| formula | case | functional | remark | result |
|---|---|---|---|---|
| Al0.25Ga0.75N/Si3N4 heterostructure formed on the polar surfaces of Al0.25Ga0.75N | Ga atom (bonded to 3 N at 2.01 to 2.03 Å; 1.8 Å from the defect's centre; 5.8 Å into the Al0.25Ga0.75N from the interface at the metal face (0001) of Al0.25Ga0.75N) at an N vacancy (charge 0; spin moment 1 μB; 5.8 Å into the Al0.25Ga0.75N from the interface at the N face (000-1) of Al0.25Ga0.75N) in a stack | HSE06 ΔSCF | atoms' shifts narrowly missed their lab check; one small model of the interface; the mean of any spin-split line | core-level Ga 2p binding-energy shift (relative to the mean line inside the Al0.25Ga0.75N without the defect) -0.71 eV |
| Hf_Mo–H_ad defect pair in a free-standing trigonal-prismatic (2H) MoTe2 monolayer | - | HSE06 | the same atoms are lower as another defect; such sites, shapes and spins missed their lab check | Bader charge of the Hf atom (charge 0) 1.66 e; distance from the H atom to its nearest neighbour, Te (charge 0) 1.85 Å; Bader charge of the H atom (charge 0) -0.27 e; net spin moment (charge -1) 0.0 μB; distance from the Hf atom to its nearest neighbour, H (charge -1) 1.97 Å; Bader charge of the Hf atom (charge -1) 1.65 e |
| amorphous Y2Si2O7 network | reaction Y-O + NH3 → Y-NH2 + H-O of one molecule with one Y-O bond, at a 2.37 Å Y–O bond taken as representative, attacked Y coordinated to 7 O, leaving O to 1 Si and 2 Y at angles of 87° and 129° to the bond, IS with the molecule adjacent | r2SCAN+rVV10 | a learned potential made the glass; other bonds change too | distance from the attacked Y to the leaving O 2.42 Å; distance from the attacked Y to the molecule's N 2.54 Å; distance from the molecule's N to the transferred H 1.03 Å; distance from the leaving O to the transferred H 1.88 Å |
| O_P-doped InAlP2 (P-4m2) at 6.25% site fraction, 1.4×10²¹ O/cm³ | ordered alloy, periodically repeated neutral dopants, lattice constants fixed at the undoped r2SCAN values, no SOC | TASK on r2SCAN geometries | not checked against measurements | calculated mean energy of the lowest majority-spin impurity band in the gap (above the valence band edge) 0.57 eV; calculated bottom of the lowest majority-spin impurity band in the gap (above the valence band edge) 0.29 eV; calculated top of the lowest majority-spin impurity band in the gap (above the valence band edge) 0.65 eV; filling of the lowest majority-spin impurity band in the gap 100 %; share on O of the lowest majority-spin impurity band in the gap 11 %; share on O's neighbors of the lowest majority-spin impurity band in the gap 37 % |
| amorphous Ga-Zn oxide (Ga:Zn = 2:1) | O atom (neighbours Ga at 1.84 Å (which has 4 O), Zn at 1.92 Å (5 O), Zn at 2.02 Å (4 O), Zn at 2.18 Å (4 O)), defect-free, quenched sample 6 | r2SCAN | not checked against measurements; a learned potential made the glass | initial-state O 1s binding-energy shift (relative to its element's mean in the defect-free film) -0.17 eV |
| α-cristobalite SiO2(101) with 4.9 single silanols per nm² | adsorbed product of the step O-Fe(C5H5)* + H2S → O-Fe(SH)* + CpH (earlier: FeCp2 binds at O-H and loses Cp as CpH), coverage 0.61 per nm² | r2SCAN on r2SCAN+rVV10 geometries | the product may have lower forms | shift of the vacuum level by the adsorbate (relative to the adsorbate-free surface) 0.00 eV |
| hydroxylated monoclinic ZrO2(-111), with 4.5 bridging OH per nm² | Cl atom (bonded to Zr of the surface; one of 2 alike) of reacted PCl3 (split into ClP (on O) and 2 × Cl (on Zr)), coverage 0.75 per nm² | r2SCAN ΔSCF on r2SCAN+rVV10 geometries | its lab check passed, but had no case like this; other products may be lower | core-level Cl 2p3/2 binding energy (from the vacuum level of the adsorbate-free surface, calibrated to one measured line) 202.09 eV |
| Si | gallium-chromium pair (Ga_Si–Cr_i), ground-state configuration in each charge state | DD-r2SCAN | - | transition level above valence band (+1/0) 0.24 eV; pressure coefficient of the transition level's height above the valence band (+1/0) -1 meV/GPa; pressure coefficient of the transition level's depth below the conduction band (+1/0) -16 meV/GPa |
| BH3* → BH2* + H* on Mo(110) precovered with 6.2 I/nm² | surface cell area 1.12 nm² | harmonic transition-state theory on RPBE//rev-vdW-DF2 | any barrier to entering the layer is left out | log10 of the reaction probability per collision from the gas (300 °C, if the layer doesn't block it) 0.0 |
| the gas-phase dissociative electron attachment e⁻ + Mo(NtBu)(NH2) → Mo(NH2) + NtBu⁻ | - | CCSD(T)//ωB97X-D3(BJ) | not checked against measurements; a structure keeps a stray imaginary mode | thermochemical threshold energy at 0 K 4.67 eV |
| a-InGaZnO (In:Ga:Zn = 3:2:1) | O atom (neighbours Ga at 1.84 Å (which has 4 O), Ga at 1.88 Å (4 O), Zn at 2.00 Å (5 O)), melt-quench model no. 8, without defects, 1 eV smearing, energy calibration from the experimental ZnO peak position | LAK with a full core hole on r2SCAN geometries | not checked against measurements; a learned potential made the glass | peak cross-section of the O K-edge absorption (1st of 3 peaks) 1.01 Mb; peak cross-section of the O K-edge absorption (2nd of 3 peaks) 1.02 Mb; peak cross-section of the O K-edge absorption (3rd of 3 peaks) 0.37 Mb |
| α-AlF3(01-12) at its fivefold-coordinated site | ligand transfer F* + SiHCl(CH3)2 → H* + SiFCl(CH3)2, which hands H to a top Al atom (originally bonded to 5 F), 1.92 nm² surface cell | rev-vdW-DF2//r2SCAN+rVV10 | r2SCAN+rVV10 missed its lab check on barriers; a lower path may exist | activation barrier (from the adsorbed state) 2.00 eV; transition-state energy (relative to the separated reactants) 1.07 eV; reverse barrier (from the adsorbed products) 0.10 eV |
| ferroelectric orthorhombic HfO2 | strontium-tantalum pair (Sr_Hf–Ta_Hf), q = 0, S = 1/2, approximately C1 symmetry | PBEsol on HSE06 geometries | this charge is never the stable one; the electron may be partly the host's own | net spin on all the Hf atoms -0.01 electrons; net spin on all the O atoms 0.99 electrons; net spin on all the Sr atoms 0.02 electrons; net spin on all the Ta atoms 0.00 electrons |
| Ge | indium-fluorine pair (In_Ge–F_i), ground-state configuration in each charge state | HSE06 | the pair may not be bound; it may have changed its form | transition level above the valence band top at +1% strain under uniaxial stress along [110] in the most favourable orientation (0/-2) 0.568 eV |
| the reaction Al(CH3CH(CH2)CH3)(hfac)* → Al(hfac)* + CH3CH(CH2)CH3* on Al/Cu-terminated θ-CuAl2(101) | hfac: hexafluoroacetylacetonate | RPBE//rev-vdW-DF2 | this method puts whole depositions too far uphill | reaction energy (each species adsorbed separately) 0.33 eV |
| MFM capacitor at V = 0 (film: Pca21 ZrO2 (111), both electrodes: Ru (0001)) | 6 cation planes thick, hcp Ru strained to fit the film, abrupt single-domain model, polarization counted from cubic fluorite, with 1/2 F added for each outermost cation at its top interface, polarized toward the top interface | LDA on r2SCAN+rVV10 geometries | not checked against measurements; rough, as the potential in the film isn't linear; the film became distorted at an interface | shift of the top interface's electron barrier from the stoichiometric interface's 0.09 eV |